Simulation summary

- bare GaAs(110), Cl atom (bonded to Ga of the surface) of reacted HCl (split into Cl (on Ga) and H (on As)), coverage 0.74 per nm²: r2SCAN ΔSCF on r2SCAN+rVV10 geometries (remark: its lab check passed, but had no case like this; other products may be lower) Cl 2p3/2 XPS peak position on a binding-energy scale zeroed at the adsorbate-free surface's vacuum level and calibrated with one measured line 202.64 eV